{"compound": "Sc2RuPd", "space_group": "P4/mmm, No. 123", "system": "(110) face, thickness t = 6.8 Å", "method": "v2-sregTM", "work function [eV]": 4.16}
{"compound": "K2NiBr5", "space_group": "P4/mmm, No. 123", "system": "Se_Br defect (5-fold site), 1/20 substitution", "method": "HSE06", "remark": "doubtful: the cells may differ in a second way, such as a distortion that only some of them made, so their differences needn't come from the stated change", "net spin moment of the cell [μB]": 3, "largest spin moment on one atom [μB]": 1.608}